DFT results

diffusion of oxygen atoms along the Σ9 coincidence-site-lattice symmetric tilt boundary (221)[1-10] in fcc copper by PBEsol (remark: the same calculation in r2SCAN missed its lab check) → Ea along [1-10], with any defect formation energy included 0.13 eV, Ea along [11-4], with any defect formation energy included 1.09 eV, minimum activation energy over directions, referenced to bulk diffusion -0.45 eV, minimum Qgb plus segregation energy, relative to lattice diffusion -1.43 eV
Nb self-diffusion along the Σ3 (112)[1-10] symmetric tilt grain boundary in bcc Nb by r2SCAN (remark: this method missed its lab check) → Ea along [1-10], with any defect formation energy included 3.14 eV, Ea along [11-1], with any defect formation energy included 2.93 eV
migration of Ta along a Σ3 [1-10](112) symmetric tilt grain boundary in fcc-Rh by RPBE (remark: the same calculation in r2SCAN missed its lab check) → Ea along [1-10], with any defect formation energy included 2.44 eV, Ea along [11-1], with any defect formation energy included 2.57 eV, minimum activation energy over directions, referenced to bulk diffusion -1.01 eV, minimum Qgb plus segregation energy, relative to lattice diffusion -1.10 eV
H diffusion along the Σ5 (001) twist grain boundary in fcc Ir by r2SCAN (remark: this method missed its lab check) → Ea along [310], with any defect formation energy included 0.48 eV, Ea along [-130], with any defect formation energy included 0.48 eV, minimum activation energy over directions, referenced to bulk diffusion 0.17 eV, minimum Qgb plus segregation energy, relative to lattice diffusion -0.56 eV